Computed values

a mean-field microkinetic model on optB88-vdW//rev-vdW-DF2 (worse than guessing on published processes) predicts that Ni deposited on Ni(111) by thermal ALD, precursor Ni(dmap)2, first co-reactant O2, second co-reactant NH3 (doses: 10 Pa for 2 s then 100 Pa for 10 s then 100 Pa for 10 s, with 5 s purges, dmap: 1-dimethylamino-2-propoxide) (remark: this model missed its lab check; the model has no sink for the precursor's carbon, so any that stays limits growth; saturation is unsure, as dense layers rebuild the surface; no growth of Ni, with solid NiO favoured; that may be false, as this functional puts deposition too far uphill) has a net Ni growth per cycle at 100 °C of 0.00 atoms/nm².